a twofold-coordinated N with a dangling bond (bonded to two Si) near the Si$_{2}$N$_{2}$O/Si(001) interface (4.7 Å into the amorphous Si2N2O from interface 2, total charge 0, reaction: N• + H2 → N-H + H) was studied in LC-ωPBE (remark: one path at one site in one model; the released atom ends up bonded, not free; r2SCAN's zero-point terms may not suit the hybrids; not checked against measurements), where its transition-state energy, E$_{TS}$, with the bare neutral dangling bond and H$_{2}$ in the gas phase as the energy zero equals 0.84 eV.
Within RPBE, a Si dangling bond (backed by two Si and one O) near the interface of Al-doped HfO2/SiO2 on Si(001) (0.4 Å into the Si from interface 4, the lower (001) face of Si against SiO2, total charge 0, reaction: Si• + H2 → Si-H + H) (remark: one path at one site in one model; the released atom ends up bonded, not free; an end point may not be fully relaxed; more than one step, with one saddle converged; the same calculation in HSE06 missed its lab check) is found to have a transition-state energy, E$_{TS}$, with the bare neutral dangling bond and H$_{2}$ in the gas phase as the energy zero of 1.32 eV.